Calculated properties

At the DFT (PBEsol) level, SrSnO$_{3}$ (perovskite) (coherently strained (110) film, biaxial ε$_{∥}$ = 0%, P$\bar{1}$ symmetry, referred to pseudocubic axes with b ≥ a) (remark: the same calculation in r2SCAN+rVV10 missed its lab check; functionals give different space groups; r2SCAN+rVV10 missed a lab check of how strain shifts anatase's soft mode) shows a fractional soft-mode contribution to ε$_{ion}$ along b of 0.22 and a c-axis soft-mode contribution normalized to the c-axis ionic dielectric constant of 0.22.
At the DFT (PBEsol) level, NaNbO$_{3}$ (perovskite) (space group R3c, zero stress, pseudocubic axes with a ≤ b ≤ c) (remark: the same calculation in r2SCAN+rVV10 missed its lab check; functionals give different space groups; the cell is polar, so this may be a frozen ferroelectric's response) shows a fractional soft-mode contribution to ε$_{ion}$ along b of 0.32 and a c-axis soft-mode contribution normalized to the c-axis ionic dielectric constant of 0.32.